Computed values

Q: What does PBEsol give for half-Heusler TiNiSi (remark: without LO-TO splitting)?
A: The top zone-centre optical mode is 343 1/cm.

Q: What does PET-OMat-S (machine-learned potential) give for Ag2 Co1 Ti1 in P4mm?
A: The Hill-averaged shear modulus GH is 35.16 GPa, the polycrystalline Young's modulus (Hill) is 94.97 GPa, the single-crystal elastic constant C11 is 157.7 GPa, the single-crystal elastic constant C12 is 75.87 GPa, the single-crystal elastic constant C13 is 93.67 GPa and the single-crystal elastic constant C33 is 116.3 GPa.